When Ba₂AuGa₃Sn₄ (P4̄m2, #115) is calculated with DFT-r2SCAN, the shear modulus is 18.9 GPa, the Young's modulus is 50.4 GPa, the Poisson ratio is 0.33, the density is 7.11 g/cm³, the hydrostatic bulk modulus is 50.2 GPa and the universal anisotropy index is 1.8.
When PbCuF6 (P-1) is calculated with DFT-r2SCAN, the elastic constant (C45) is -3.3 GPa, the elastic constant (C46) is -1.1 GPa and the elastic constant (C56) is 18.5 GPa.
When Y₂CuIn₃ (Cm, #8) is calculated with DFT-r2SCAN, the plasma frequency is 3.33 eV, the rms Fermi velocity is 4.60 ×10⁵ m/s, the resistivity times mean free path is 21.9 ×10⁻¹⁶ Ω m², the lowest plasma frequency is 3.08 eV, the highest plasma frequency is 3.71 eV and the resistivity times mean free path along best axis is 18.2 ×10⁻¹⁶ Ω m².
When YPd₆Al (P4/mmm, #123) is calculated with DFT-r2SCAN, the nearest neighbours (Pd–Al) is 2.70 Å, the nearest neighbours (Pd–Pd) is 2.70 Å and the nearest neighbours (Y–Pd) is 2.86 Å.